zinc oxide (ZnO) (P4/mmm, tetragonal) ((001) in-plane biaxial strain of +2.4%) was studied in rVV10, where its strain normal to the (001) plane equals 0.318 %.
CsKH2F4 (I422) (+2.4% biaxial strain in the (001) plane) was studied in GGA-PBEsol, where its strain normal to the (001) plane equals -1.612 %.
Within GGA-PBEsol, CdZnTiSe4 (I-4, tetragonal) ((001) in-plane biaxial strain of -1.5%) is found to have a strain normal to the (001) plane of 1.924 %.
Within GGA-PBEsol, BaPbZr2O6 (I4mm, tetragonal) ((001) in-plane biaxial strain of +0.8%) is found to have a strain normal to the (001) plane of -0.561 %.
Within r²SCAN, stannite Cu2HgGeS4 (I-42m) (-1% biaxial strain in the (001) plane) is found to have a strain normal to the (001) plane of 1.317 %.
Within GGA-PBE, BaCaTi2O6 (P4mm, tetragonal) ((001) in-plane biaxial strain of +1.5%) is found to have a strain normal to the (001) plane of -5.079 %.
Sr2RuTiO6 (P4/mmm, tetragonal) ((001) in-plane biaxial strain of -0.8%) was studied in GGA-PBE, where its strain normal to the (001) plane equals 0.513 %.
Within GGA-PBE, CaCu2O2 (I4_1/amd, tetragonal) ((001) in-plane biaxial strain of -1%) (remark: doubtful) is found to have a strain normal to the (001) plane of 0.681 %.
chalcopyrite CuBS2 ((001) in-plane biaxial strain of -1.2%) was studied in GGA-PBEsol, where its strain normal to the (001) plane equals 1.286 %.
CuGaI4 (I-4, tetragonal) ((001) in-plane biaxial strain of +1.5%) was studied in GGA-PBEsol, where its strain normal to the (001) plane equals -1.290 %.
ZnHgI4 (P-4m2, tetragonal) ((001) in-plane biaxial strain of +2.4%) was studied in PBE+D3(BJ), where its strain normal to the (001) plane equals -3.188 %.
LaPd2As2 (I4/mmm) (+4.5% biaxial strain in the (001) plane) was studied in r²SCAN, where its strain normal to the (001) plane equals -5.071 %.
Within GGA-PBEsol, Cs2ClBr (P4/mmm, tetragonal) ((001) in-plane biaxial strain of +2.4%) is found to have a strain normal to the (001) plane of -1.066 %.
SnPb3O4 (I4mm, tetragonal) ((001) in-plane biaxial strain of -1.2%) was studied in rev-vdW-DF2, where its strain normal to the (001) plane equals 1.755 %.
Within GGA-PBEsol, CsMn2P2 (I4/mmm) (-1.6% biaxial strain in the (001) plane) is found to have a strain normal to the (001) plane of 1.244 %.
Within r²SCAN, chalcopyrite ZnGeAs2 (I-42d) (+4.5% biaxial strain in the (001) plane) is found to have a strain normal to the (001) plane of -4.311 %.
D022 titanium trialuminide ((001) in-plane biaxial strain of -1.5%) was studied in GGA-PBEsol, where its strain normal to the (001) plane equals 0.645 %.
Within GGA-PBE, TbRhSi3 (I4mm, tetragonal) ((001) in-plane biaxial strain of -1.5%) is found to have a strain normal to the (001) plane of 1.108 %.
Within GGA-PBE, MnCoPd3Ni3 (P-4m2) (-3% biaxial strain in the (001) plane) is found to have a strain normal to the (001) plane of 3.457 %.
Within GGA-PBEsol, tetragonal hafnium oxide ((001) in-plane biaxial strain of -3%) is found to have a strain normal to the (001) plane of 1.536 %.
WMoO6 (P4mm, tetragonal) ((001) in-plane biaxial strain of -0.5%) was studied in GGA-PBE, where its strain normal to the (001) plane equals 0.675 %.
Within GGA-PBE, TiCo2Al (P4/mmm, tetragonal) ((001) in-plane biaxial strain of -1%) is found to have a strain normal to the (001) plane of 0.839 %.
Within GGA-PBE, Pt2CuAl6 (I4/mmm, tetragonal) ((001) in-plane biaxial strain of +1.5%) is found to have a strain normal to the (001) plane of -1.585 %.
TlGaBi2 (P4/mmm) (-1% biaxial strain in the (001) plane) was studied in GGA-PBEsol, where its strain normal to the (001) plane equals 1.407 %.
Ga2AlAs3 (I-4m2) (+2% biaxial strain in the (001) plane) was studied in GGA-PBE, where its strain normal to the (001) plane equals -1.793 %.
BaTiGe (P4/nmm) (-0.8% biaxial strain in the (001) plane) was studied in r²SCAN, where its strain normal to the (001) plane equals 0.613 %.
Within GGA-PBEsol, LaMn2Si2 (I4/mmm, tetragonal) ((001) in-plane biaxial strain of +1.5%) is found to have a strain normal to the (001) plane of -1.617 %.
VMoO5 (P4/n) (+1.2% biaxial strain in the (001) plane) was studied in rev-vdW-DF2, where its strain normal to the (001) plane equals -1.144 %.
Within GGA-PBE, Al4P3As (P-4m2, tetragonal) ((001) in-plane biaxial strain of +1.5%) is found to have a strain normal to the (001) plane of -1.482 %.
Fe3Co2Pt (P4/mmm) (-0.75% biaxial strain in the (001) plane) was studied in GGA-PBEsol, where its strain normal to the (001) plane equals 1.172 %.
Within r²SCAN, TaNbO5 (P2/m, monoclinic) ((001) in-plane biaxial strain of +2.4%) is found to have a strain normal to the (001) plane of 0.159 %.
BaSrIrO4 (I4mm, tetragonal) ((001) in-plane biaxial strain of -2.4%) was studied in GGA-PBEsol, where its strain normal to the (001) plane equals 1.401 %.